| formula | space group | functional | remark | result |
|---|---|---|---|---|
| Hg$_{2}$SeS | C2/m | r2SCAN | - | mean distance from the Hg site to its 6 nearest neighbours 2.971 Å |
| SrGeSO$_{6}$ | P312 | PBEsol | - | shear modulus (Hill average) 65.11 GPa; Young's modulus (Hill average) 167.1 GPa; elastic constant C11 293.4 GPa; elastic constant C12 117.3 GPa; elastic constant C13 58.39 GPa |
| Pt2Mo-type MoNi$_{2}$ | - | r2SCAN | - | electron-phonon coupling constant λ 0.378; electrons' mean free path at 300 K 5.722 nm |
| ThTlInF6 | P-6 | SCAN+rVV10 | doubtful: the cell and its end members may not have kept one structure | energy of mixing from ThTl2F6 and ThIn2F6 in the P-62m structure -0.384 meV/atom |